Simulation summary

Crystal & Space group & System & Theory & Remark & Result & observed \\
\hline
Y2O3 & R-3c & - & r2SCAN & - & calculated smallest direct band-gap energy E$_{g}$,dir 5.19 eV & Y2O3 (cubic, Ia-3): band gap 5.6 eV \\
Au$_{2}$Be$_{2}$Pb & I4/mmm, tetragonal & - & r2SCAN & - & cell volume per atom 17.2 Å3/atom & - \\
NaAu$_{2}$Bi & Fm$\bar{3}$m, cubic & - & r2SCAN & - & ΔH$_{f}$ -0.16 eV/atom & - \\
NaLaHgSe$_{3}$ & R3m, rhombohedral & - & r2SCAN+rVV10 & - & ΔH$_{f}$ -1.38 eV/atom & - \\
Rb3NaPb4O6 & R3 & compare: mixture & RPBE against the same mixture & - & RPBE energy relative to the mixture of competing phases 25 meV per atom & - \\
Y$_{3}$Be$_{2}$Si$_{4}$ & P$\bar{6}$2m, hexagonal & - & r2SCAN & - & width of the hyperbolic energy window 0.00 eV; chroma in the L*a*b* color space 11; CIE L* 80; CIELAB red–green component -7; yellowness (b*) 9; lowest plasma energy ħω_p over all polarisations 3.34 eV & - \\
BaGe$_{2}$ & P4$_{3}$32, cubic & - & r2SCAN & - & ΔH$_{f}$ -0.58 eV/atom & - \\
tetragonal ZrO$_{2}$ & - & temperature: 300, grain: 20 & Boltzmann equation in r2SCAN & - & average lattice thermal conductivity at 300 K from the Boltzmann transport equation with r2SCAN 5.53 W/m-K; r2SCAN lattice thermal conductivity at 300 K for a grain size of 20 nm 4.0 W/m-K & thermal conductivity 3 W/(m K) (tetragonal, ceramic, yttria-stabilised (Y-TZP)) \\
TiVMoB$_{2}$ & Pmc2$_{1}$, orthorhombic & - & isotropic Eliashberg theory in r2SCAN & - & T$_{c}$ (iso. Eliashberg, r2SCAN) 0.0 K & - \\
cryolite-type Na$_{3}$LuF$_{6}$ & - & - & r2SCAN & without LO-TO splitting & highest-frequency Γ mode without LO–TO splitting 492 cm^-1 & - \\
K2PdO2 & Immm & - & HSE06 & - & calculated electronic band gap 3.35 eV & - \\
In$_{2}$Te$_{3}$ & Imm2, orthorhombic & - & r2SCAN+rVV10 & - & D$_{calc}$ 5.64 g/cm3; ΔE vs. competing phases 2 meV per atom; energy of cohesion 2.97 eV/atom & In2Te3 (F-43m): cohesive energy 2.72 eV per atom (heats of formation); In2Te3 (cubic, F-43m): density 5.75 g/cm³ (298 K) \\
LaTcSi$_{3}$ & I4mm, tetragonal & - & PET-MAD, quasi-harmonic to first order, on a structure that the potential relaxed and DFT didn't & - & α$_{L}$ (directional avg., 300 K, ML potential) 4.3 ppm/°C; linear thermal expansivity α averaged over 300–1000 K with a machine-learned force field 4.6 ppm/°C; average Grüneisen parameter at 300 K from a machine-learning potential 0.58; constant-volume temperature derivative of pressure at 300 K from a machine-learned force field 1.17 MPa/K; lattice thermal expansion coefficient (1/a)(da/dT) at 300 K with an ML potential 13.1 ppm/°C; α$_{b}$ (300 K, MLIP) 13.1 ppm/°C & - \\
RbN3 & Immm & - & r2SCAN+rVV10 & - & shear modulus of elasticity 4.6 GPa; modulus of elasticity 12.7 GPa & - \\
BaCuAs & P6$_{3}$/mmc, hexagonal & - & r2SCANh & - & net spin moment 0.00 Bohr magnetons per atom & - \\
TaMo2C & I4/mmm & - & r2SCAN, from the Fermi surface & - & ⟨ħω_p⟩ 6.71 eV & - \\
Sc2(CN2)3 & C2/m & - & r2SCAN & - & cell volume per atom 13.5 Å3/atom & - \\
NaCa$_{2}$N & P$\bar{3}$m1, trigonal & - & r2SCAN & - & net spin moment 0.00 Bohr magnetons per atom & - \\
AlTaO$_{4}$ & C2/m, monoclinic & - & r2SCAN+rVV10 & - & D$_{calc}$ 6.44 g/cm3; ΔE vs. competing phases 28 meV per atom; energy of cohesion 7.15 eV/atom & AlTaO4 (alumotantite, Pbcn): density 7.47 g/cm³ \\
Sc$_{4}$PbCBi & I4mm, tetragonal & - & PBEsol & - & ΔH$_{f}$ -0.73 eV/atom & - \\
AsTeI & P$\bar{3}$m1, trigonal & - & an independent-particle absorption spectrum (r2SCAN+rVV10, shifted to HSE06's gap) & - & photovoltaic efficiency limit for an absorber thickness of 100 nm 24.8 %; birefringence at a wavelength of 589 nm 0.759; refractive index at 589 nm 4.93; calculated optical absorption edge minus bandgap 0.18 eV & - \\
K$_{2}$MgPd$_{2}$ & P4/nmm, tetragonal & - & PBEsol & - & D$_{calc}$ 3.14 g/cm3; N(E$_{F}$) 0.47 per eV per atom & - \\
LiNiGe$_{2}$ & Pbam, orthorhombic & wavelength: 800, thickness: 10 & r2SCAN & - & yellowness (b*) 3; chroma in the L*a*b* color space 4; solar absorptivity of a planar surface 36 %; visible light transmittance of a film 10 nm thick 21 %; width of the hyperbolic energy window 0.00 eV; 800 nm reflectivity contrast between light polarizations 2 points & - \\
CaIn$_{5}$Sn$_{2}$ & I4/mmm, tetragonal & - & linear response in PBEsol & - & electron-phonon interaction constant λ 1.00 & - \\